DFT results

compound & symmetry & method & remark & result \\
\hline
Ru3W & No. 187 & r²SCAN & - & axial strain ε_a (%) at a volume strain of 1% 0.35; percentage change in lattice constant c for a volume change of 1% 0.30 \\
PdBaAs2 & No. 63 & r²SCAN & - & axial strain ε_a (%) at a volume strain of 1% 0.37; percent change in lattice parameter b per 1% change in volume 0.32; percentage change in lattice constant c for a volume change of 1% 0.31 \\
Zn2AgBO4 & No. 121 & r²SCAN & - & axial strain ε_a (%) at a volume strain of 1% 0.14; percentage change in lattice constant c for a volume change of 1% 0.72 \\
Ni2Mn3 & No. 123 & r²SCAN & - & axial strain ε_a (%) at a volume strain of 1% 0.30; percentage change in lattice constant c for a volume change of 1% 0.39 \\
Al9Co3Y2 & No. 63 & r²SCAN & - & axial strain ε_a (%) at a volume strain of 1% 0.31; percent change in lattice parameter b per 1% change in volume 0.27; percentage change in lattice constant c for a volume change of 1% 0.42 \\
tantalum dioxide & No. 61 & r²SCAN & - & axial strain ε_a (%) at a volume strain of 1% 0.48; percent change in lattice parameter b per 1% change in volume 0.24; percentage change in lattice constant c for a volume change of 1% 0.28 \\
La5Ge2C2 & No. 55 & r²SCAN & - & axial strain ε_a (%) at a volume strain of 1% 0.47; percent change in lattice parameter b per 1% change in volume 0.34; percentage change in lattice constant c for a volume change of 1% 0.19 \\
Ba2YTaO6 & I4/m & r²SCAN & - & axial strain ε_a (%) at a volume strain of 1% 0.36; percentage change in lattice constant c for a volume change of 1% 0.29 \\
ZnMg4Se5 & No. 160 & r2SCAN+rVV10 & - & axial strain ε_a (%) at a volume strain of 1% 0.34; percentage change in lattice constant c for a volume change of 1% 0.32 \\
Al3Ru2 & No. 139 & r²SCAN & - & axial strain ε_a (%) at a volume strain of 1% 0.30; percentage change in lattice constant c for a volume change of 1% 0.39 \\
RuZn3 & I4/mmm & r²SCAN & - & axial strain ε_a (%) at a volume strain of 1% 0.33; percentage change in lattice constant c for a volume change of 1% 0.34 \\
CuSr2F6 & No. 64 & r²SCAN & - & axial strain ε_a (%) at a volume strain of 1% 0.22; percent change in lattice parameter b per 1% change in volume 0.39; percentage change in lattice constant c for a volume change of 1% 0.39 \\
D019 lanthanum trialuminide & - & r²SCAN & - & axial strain ε_a (%) at a volume strain of 1% 0.37; percentage change in lattice constant c for a volume change of 1% 0.25 \\
PbSe & Cmcm & r2SCAN+rVV10 & - & axial strain ε_a (%) at a volume strain of 1% 0.28; percent change in lattice parameter b per 1% change in volume 0.55; percentage change in lattice constant c for a volume change of 1% 0.16 \\
CrZrSi & No. 62 & r²SCAN & - & axial strain ε_a (%) at a volume strain of 1% 0.25; percent change in lattice parameter b per 1% change in volume 0.47; percentage change in lattice constant c for a volume change of 1% 0.27 \\
VMnAs & P4/nmm & r²SCAN & - & axial strain ε_a (%) at a volume strain of 1% 0.38; percentage change in lattice constant c for a volume change of 1% 0.24 \\
tricobalt carbide & No. 62 & r²SCAN & - & axial strain ε_a (%) at a volume strain of 1% 0.27; percent change in lattice parameter b per 1% change in volume 0.40; percentage change in lattice constant c for a volume change of 1% 0.34 \\
Ta2C & Pnma & r²SCAN & - & axial strain ε_a (%) at a volume strain of 1% 0.33; percent change in lattice parameter b per 1% change in volume 0.34; percentage change in lattice constant c for a volume change of 1% 0.33 \\
CsNO2 & P3121 & r²SCAN & - & axial strain ε_a (%) at a volume strain of 1% 0.34; percentage change in lattice constant c for a volume change of 1% 0.31 \\
beta-mercury tetraborate & - & r²SCAN & - & axial strain ε_a (%) at a volume strain of 1% 0.37; percent change in lattice parameter b per 1% change in volume 0.34; percentage change in lattice constant c for a volume change of 1% 0.28 \\
InBa2O3F & No. 129 & r²SCAN & - & axial strain ε_a (%) at a volume strain of 1% 0.29; percentage change in lattice constant c for a volume change of 1% 0.42 \\
ErAgPb & P-62m & r²SCAN & - & axial strain ε_a (%) at a volume strain of 1% 0.37; percentage change in lattice constant c for a volume change of 1% 0.26 \\
TiCu4S4 & No. 121 & r²SCAN & - & axial strain ε_a (%) at a volume strain of 1% 0.31; percentage change in lattice constant c for a volume change of 1% 0.37 \\
BaFe2P2O7F2 & No. 59 & r2SCAN+U & - & axial strain ε_a (%) at a volume strain of 1% 0.10; percent change in lattice parameter b per 1% change in volume 0.39; percentage change in lattice constant c for a volume change of 1% 0.50 \\
alpha-B & R-3m & r²SCAN & - & axial strain ε_a (%) at a volume strain of 1% 0.35; percentage change in lattice constant c for a volume change of 1% 0.29 \\
Ca2Ge7O16 & No. 117 & r²SCAN & - & axial strain ε_a (%) at a volume strain of 1% 0.37; percentage change in lattice constant c for a volume change of 1% 0.26 \\
ZnCdMg2Se4 & No. 121 & r2SCAN+rVV10 & - & axial strain ε_a (%) at a volume strain of 1% 0.32; percentage change in lattice constant c for a volume change of 1% 0.36 \\
AlGa3Co4 & No. 123 & r²SCAN & - & axial strain ε_a (%) at a volume strain of 1% 0.36; percentage change in lattice constant c for a volume change of 1% 0.27 \\
Pt2DyGe2 & No. 129 & r²SCAN & In frozen waves, with the same functional and other k-points, the mode nearest to the one at 153 cm⁻¹ lies at 163, so that frequency is doubtful & axial strain ε_a (%) at a volume strain of 1% 0.43; percentage change in lattice constant c for a volume change of 1% 0.14 \\
MnCoCa3O6 & No. 15 & r2SCAN+U & - & axial strain ε_a (%) at a volume strain of 1% 0.30; percent change in lattice parameter b per 1% change in volume 0.37; percentage change in lattice constant c for a volume change of 1% 0.33 \\
TiZrN & No. 59 & r²SCAN & - & axial strain ε_a (%) at a volume strain of 1% 0.30; percent change in lattice parameter b per 1% change in volume 0.17; percentage change in lattice constant c for a volume change of 1% 0.53 \\
C54 TiSi2 & Fddd & r²SCAN & - & axial strain ε_a (%) at a volume strain of 1% 0.34; percent change in lattice parameter b per 1% change in volume 0.41; percentage change in lattice constant c for a volume change of 1% 0.25 \\